First-principles data

Formula; Symmetry; System; Functional; Remark; Result
(1 1 1) PtAlSi surface; F-43m, No. 216; outermost layer Al, subsurface Pt; r2SCAN; -; work function Φ 4.31 eV
Cu2HfTe2Se; C2/m, No. 12; Cu-site vacancy (V_Cu), 4i site at (0.29, 0, 0.58), under the growth conditions most favorable for the defect; r2SCAN with HSE06 band edges; -; defect formation enthalpy with the Fermi energy at midgap -0.03 eV
zircon-type hafnium silicate; -; defect pair of P on the Si site and P on the Si site (P_Si–P_Si); HSE06; "some electrons of P_Si–P_Si(-6) may be the host's own; P_Si–P_Si(-6) may not be converged; the host may rearrange around P_Si–P_Si(-6)"; "metastable (-5/-6) CTL above the VBM 6.19 eV; metastable (-5/-6) CTL below the CBM 1.05 eV"
(0 1 1) Co2(SeO3)F2 surface; Pnma, No. 62; outermost layer O, subsurface Se, from the bulk band edges; r2SCAN+U; -; ionization energy 6.66 eV
DySI; Pmmn, No. 59; -; HSE06; 4f levels left out; calculated monolayer band gap 3.70 eV
(1 0 0) BaUTiO6 surface; P2_1/c, No. 14; outermost layer Ba, subsurface O; r2SCAN; -; outward relaxation of surface Ba atoms relative to the slab center -0.37 Å
silver dicyanamide (AgC2N3); Pnma, No. 62; (0 1 1) facet, outermost layer CN2, subsurface AgC; r2SCAN+rVV10; -; E_surf 0.18 J m-2
(1 1 0) Y4ON3 surface; Pm-3m, No. 221; outermost layer a half layer of Y2N2, subsurface Y2ON; r2SCAN; -; "outward relaxation of surface Y atoms relative to the slab center -0.17 Å; outward relaxation of surface N atoms relative to the slab center -0.22 Å"
GaAl7O12; R-3, No. 148; O-site vacancy (V_O), Wyck. 18f, x/a = 0.0, y/b = 0.16, z/c = 0.25; HSE06; further charges may be stable; emission FWHM at room temperature for hole capture in charge state 0 0.82 eV
(0 0 1) Y3Rh3Ga8 surface; Immm, No. 71; outermost layer YGa2, subsurface 2 Ga; r2SCAN; -; "outward relaxation of surface Ga atoms relative to the slab center -0.02 Å; outward relaxation of surface Y atoms relative to the slab center -0.08 Å"
CsNiCl3-type cesium cadmium bromide; -; Ba on the Cs site (Ba_Cs), at the defect's most favorable μ limit; r2SCAN+rVV10 with HSE06 band edges; -; "formation energy at the VBM for charge state +1 -1.68 eV; formation energy at the VBM for charge state 0 1.53 eV; formation energy at the VBM for charge state -1 5.25 eV"
Pb3ZrTi2O9; Pmm2, No. 25; F on the O site (F_O), 1d position, fractional coordinates 0.5, 0.5, 0.11, optimal growth conditions for forming this defect; r2SCAN with HSE06 band edges; further charges may be stable; formation energy at the VBM for charge state +1 -2.00 eV
(1 1 2) Sr2ZnF6 surface; Cmce, No. 64; outermost layer F (out of SrF2), subsurface F and Sr, from the bulk band edges; HSE06; -; E_vac − E_CBM 1.25 eV
Cu2MoS4; P-42m; V on Cu's site, in the growth that favours it most; r2SCAN+rVV10 with HSE06 band edges; further charges may be stable; defect formation enthalpy with the Fermi energy at midgap 2.42 eV
vanadium pentoxide (V2O5); Cc, No. 9; Cl on the O site (Cl_O), 4a (0.52, 0.16, 0.02), allowed μ_i giving the lowest defect ΔH_f; r2SCAN with HSE06 band edges; -; "formation energy at the VBM for charge state +1 -1.02 eV; formation energy at the VBM for charge state 0 1.07 eV"
Sc2AuZn; P4/mmm; (100) surface, ending in ScZn over ScAu; r2SCAN; -; work function Φ 3.91 eV
(1 0 0) NaAlTe2 surface; I4/mcm, No. 140; outermost layer Te, subsurface NaAl, from the bulk band edges; r2SCAN+rVV10; -; ionization energy 5.79 eV
titanium triselenide (TiSe3); P2_1/m, No. 11; (0 0 1) facet, outermost layer 2 Se, subsurface Ti, from the bulk band edges; HSE06; -; E_vac − E_CBM 4.68 eV
Ba2Sc2(B2O5)(BO3)2; C2/c, No. 15; native O interstitial (O_i); r2SCAN with HSE06 band edges; further charges may be stable; "(0/-2) CTL above the VBM 2.27 eV; (0/-2) CTL below the CBM 3.05 eV"
Ni3Bi2; P-3m1; -; r2SCAN+rVV10; -; "geometric thickness of one layer (without vdW radii) 3.67 Å; layer strain upon isolation from the bulk 1.3 %; interlayer distance in the bulk crystal 6.84 Å; closest interlayer contact distance 3.76 Å"
Ca2SiB2O7; P-42_1m, No. 113; H at an interstitial site (H_i), at the defect's most favorable μ limit; r2SCAN with HSE06 band edges; -; "formation energy at the VBM for charge state +1 -1.86 eV; formation energy at the VBM for charge state -1 6.68 eV"
Nb2CSe2; P-3m1; -; r2SCAN+rVV10; -; "E_exfol 25.6 meV Å⁻²; energy per atom required to isolate a layer from the bulk 49 meV/atom; Fermi-level DOS of the isolated layer 0.18 per eV per atom; Φ_monolayer 5.27 eV; geometric thickness of one layer (without vdW radii) 5.90 Å"
(1 0 0) Zr5Te4 surface; I4/m, No. 87; outermost layer Te, subsurface Zr; r2SCAN; -; outward relaxation of surface Te atoms relative to the slab center 0.02 Å
AlTaO4; I41md; Al on Ta's site; HSE06; further charges may be stable; "(-1/-2) CTL above the VBM 1.11 eV; (-1/-2) CTL below the CBM 3.16 eV"